formula; symmetry; case; method; remark; result
bixbyite In2O3; Ia-3; Os on In's site, charge +2, spin 3/2, on the In site with 6 O at a mean 2.18 Å, about S6 symmetry, nucleus: O with 4 In at 2.16 to 2.21 Å, 4.49 Å from the atom with the most spin, mean of 6 alike; HSE06; -; "¹⁷O isotropic hyperfine coupling constant -0.28 MHz; electron–nuclear dipolar coupling constant T for ¹⁷O (A∥ = A_iso + 2T) -0.18 MHz; ¹⁷O quadrupole coupling constant 0.99 MHz; EFG asymmetry parameter η 0.56; site spin magnetisation (Voronoi-cell integration) 0.003 electrons; atomic p spin population ρp (PAW sphere) 0.002 electrons"
β-Ga2O3; C2/m, #12; beryllium–sulfur defect pair (Be(Ga)–S(O)), charge 0, spin 1/2, on the Ga site with 4 O at a mean 1.84 Å and the O site with 3 Ga at a mean 1.91 Å, about Cs symmetry, nucleus: O with 3 Ga at 1.84 to 1.93 Å, 3.07 Å from the atom with the most spin, mean of 2 alike; PBEsol on HSE06 geometries; this charge is never the stable one; "¹⁷O isotropic hyperfine coupling constant -4.33 MHz; electron–nuclear dipolar coupling constant T for ¹⁷O (A∥ = A_iso + 2T) -3.16 MHz; ¹⁷O quadrupole coupling constant 6.61 MHz; site spin magnetisation (Voronoi-cell integration) 0.020 electrons"
monoclinic ZrO2; P2_1/c, #14; chlorine–vacancy defect pair (Cl(O)–v(O)), charge 0, spin 1/2, on the O site with 3 Zr at a mean 2.09 Å and the O site with 3 Zr at a mean 2.09 Å, about C1 symmetry, nucleus: O with 4 Zr at 2.11 to 2.29 Å, 2.11 Å from the atom with the most spin; HSE06; -; "¹⁷O isotropic hyperfine coupling constant 0.31 MHz; electron–nuclear dipolar coupling constant T for ¹⁷O (A∥ = A_iso + 2T) -6.82 MHz; ¹⁷O quadrupole coupling constant -0.39 MHz; EFG asymmetry parameter η 0.43; site spin magnetisation (Voronoi-cell integration) 0.074 electrons; atomic p spin population ρp (PAW sphere) 0.017 electrons"
InGaZnO4; P2/m, #10; substitutional manganese on the gallium site, Ga and Zn ordered in rows, charge -1, spin 5/2, about Cs symmetry, nucleus: O with 1 Ga at 1.84 Å, 2 Zn at 1.94 to 2.19 Å and 1 Mn at 2.07 Å, 2.07 Å from the atom with the most spin, mean of 2 alike; PBEsol on HSE06 geometries; -; "¹⁷O isotropic hyperfine coupling constant -9.46 MHz; electron–nuclear dipolar coupling constant T for ¹⁷O (A∥ = A_iso + 2T) -0.84 MHz; ¹⁷O quadrupole coupling constant -3.22 MHz; site spin magnetisation (Voronoi-cell integration) 0.084 electrons"